DFT results

[r2SCAN meta-GGA] CaCr6Ge6 (Amm2): elastic constant (C11) = 251 GPa, elastic constant (C12) = 36.0 GPa, elastic constant (C13) = 48.8 GPa, elastic constant (C22) = 155 GPa, elastic constant (C23) = 25.9 GPa, elastic constant (C33) = 160 GPa
[r2SCAN+U] Cu3FeNa4O8 (R-3m): mean Bader basin volume (Na) = 7.4 Å³, mean Bader basin volume (Cu) = 8.0 Å³, mean Bader basin volume (Fe) = 7.6 Å³, mean Bader basin volume (O) = 12.7 Å³
[r2SCAN meta-GGA] MgNiPd2 (P4/mmm): nearest neighbours (Mg–Pd) = 2.63 Å, nearest neighbours (Ni–Pd) = 2.63 Å
[r2SCAN meta-GGA] Be2H8MnPu (P-31m): distance to the next valence band of its spin = 0.44 eV